Ag3In2GaO6 (space group C2/m)
functional: LDA
formation energy per atom: -1.3 eV per atom

CdZn4O5 (space group R3m), +3% biaxial strain in the (0001) plane, other dimensions held
functional: r²SCAN+rVV10
computed bandgap: 0.6 eV